- CaAgBi (#216): M05-2X computed VBM–CBM gap 1.9 eV
- PdMn7 (#225), -3% equibiaxial strain in (001): MVS (remark: doubtful: the cells may be in different spin or electronic states, so their differences needn't come from the stated change) magnetization M 1.5 Bohr magnetons per atom
- NbHfC (#156), lattice fixed to that of NbWC: optB88-vdW DOS within ~0.2 eV of E_F 0.746 states/eV per atom, mean magnitude of the group velocity on the Fermi surface 3.464 10⁵ m/s
- LaLuSbBi (Cm): AM05 computed VBM–CBM gap 0.0 eV
- Cr2InGaO6 (#6), lattice fixed to that of Mo2InGaO6: PBEsol+DMFT max. long-lived d moment (PM state) 2.949 Bohr magnetons, max. instantaneous d moment 3.085 Bohr magnetons
- Ta2Nb3Bi (Amm2): DFT (LDA) DOS within ~0.4 eV of E_F 0.798 states/eV per atom
- CsRbCa2P2 (#99): MS0 formation enthalpy -0.9 eV atom⁻¹
- InCu3O2 (#166), under an applied pressure of 15 GPa: BLYP DOS within ~0.2 eV of E_F 0.136 states/eV per atom
- CdHgZn2Te4 (Cm), +2% uniaxial strain along [100], other dimensions held: Stillinger-Weber (force field) (remark: without LO-TO splitting) highest optical phonon frequency at Γ 262 cm^-1
- Sc3MgIn2 (#123): PET-OMat-S (machine-learned potential) arithmetic mean of the Voigt and Reuss shear moduli 27.33 GPa, Young's modulus E in the Hill approximation 71.25 GPa, c11 68.65 GPa, c12 55.85 GPa, c13 55.49 GPa, c33 74.01 GPa
- Si5C3 (#121): PET-OMat-S+D3(BJ) (machine-learned potential) formation enthalpy 0.0 eV atom⁻¹
- LaYMn2Rh2P4 (#21): DFT-PBEsol formation enthalpy -1.1 eV atom⁻¹